Calculated properties

[HSE06] BaZn3Ga4 [P4/mmm, #123], neutral V_Ba, periodic cell with 32 atoms: DOS near E_F (about ±0.4 eV) = 0.351 states/eV per atom
[r²SCAN] V4AlGa5 [P1]: D_calc = 6.738 g/cc, ⟨d_NN⟩ = 2.601 Å, cell length a = 4.862 Å, cell parameter along the b axis = 4.923 Å, c = 6.790 Å, mean bond length at the Al site for 12-fold coordination = 2.757 Å
[SOGGA] AgAu3Hg4SeS3 [P1, #1] (remark: doubtful: it includes the strain energy of another functional's geometry): formation energy from the elements = -0.05 eV atom⁻¹
[r²SCAN] Sc4Zr5 [I4/mmm], Mo substituting for Zr (next to 4 Sc and 8 Zr), 1 in 15: cell length a = 9.728 Å, c = 4.451 Å, average bond length at the dopant site (12 nearest neighbors) = 3.099 Å, ΔV_atom/V_atom = -1.772 %
[PBEsol+D3] Ba2SrSi3O9 [R-3m, #166]: CBM effective mass = 0.41 m_0
[AM05] WMo2O8, neutral W_Mo in a sheet, periodic cell with 33 atoms: DOS near E_F (about ±0.4 eV) = 0.275 states/eV per atom
[PBEsol] TiGaAl [I41/amd, #141], Mn_Ti, 1 in every 8 substituted: DOS near E_F (about ±0.4 eV) = 0.464 states/eV per atom, spin polarization ratio near the Fermi energy = 0.77 %, total spin moment m_s of the cell = 2.867 μ_B, largest on-site spin moment = 2.822 μ_B
[HSE06+D3(BJ)] HfV2SnS8 [Pm, #6], 2D form, 1 ML (remark: doubtful): electron affinity (EA) = 6.28 eV
[PBEsol] U2ReAl3 [P63/mmc, #194]: formation energy from the elements = -0.09 eV atom⁻¹
[r²SCAN] manganese aluminum boride MAB phase [Cmmm, #65], Pd_Mn, 1 in every 10 substituted (remark: doubtful: it includes the strain energy of another functional's geometry): substitution energy = 1.28 eV
[MS1] (101) Zr5Ti4Ir4 surface [I4/m, #87], 4.0 Å thick: calculated band gap = 0.00 eV
[r²SCAN+rVV10] Ag4Al7 [P1], neutral Al-on-Ag antisite (site 3 of 4), 33-atom cell, Al-rich (remark: doubtful: it includes the strain energy of another functional's geometry): ΔE_f = 0.17 eV
[PBEsol] Nb2RuCo3 [P63/mmc, #194]: DOS near E_F (about ±0.4 eV) = 1.286 states/eV per atom, spin polarization ratio near the Fermi energy = -3.50 %, largest on-site spin moment = 0.315 μ_B
[HSE06] Ca2YCu2 [P4/mbm, #127], neutral V_Y, periodic cell with 30 atoms: DOS near E_F (about ±0.4 eV) = 0.586 states/eV per atom
[r²SCAN+rVV10] (100) RuRhNi2 surface [I-4m2, #119], 7.2 Å thick: calculated band gap = 0.00 eV
[r²SCAN] (11-20) TiTaC surface [P3m1, #156], 4.6 Å thick: surface energy γ = 3.13 J m-2
[r²SCAN] BaThSb2 [R-3m, #166]: formation energy from the elements = -1.29 eV atom⁻¹
[HSE06] Y2Rh4AlGe3 [P-4m2, #115]: DOS near E_F (about ±0.4 eV) = 0.476 states/eV per atom
[AM05] rutile vanadium dioxide: DOS near E_F (about ±0.4 eV) = 0.569 states/eV per atom, spin polarization ratio near the Fermi energy = 72.31 %, largest on-site spin moment = 0.992 μ_B
[HISS] (11-20) CaNbO3 surface [R3c, #161], 5.6 Å thick (remark: doubtful: it includes the strain energy of another functional's geometry): surface energy γ = 1.15 J m-2
[LDA] In5AlN2As4 [P3m1, #156], neutral V_N (4-fold site), pure-element reservoirs, 36-atom supercell (remark: doubtful: it includes the strain energy of another functional's geometry): ΔE_f = 0.44 eV
[r²SCAN] (100) HfZrAs2S2 surface [Imm2, #44], 3.6 Å thick: electron affinity (EA) = 3.86 eV
[r²SCAN] CsCo2Se2 [I4/mmm, #139], Te_Se, 1 in every 10 substituted (remark: doubtful): substitution energy = 0.63 eV
[PBEsol] RaSr2S3 [P-3m1, #164], neutral Sr_Ra, pure-element reservoirs, 24-atom supercell: ΔE_f = -0.35 eV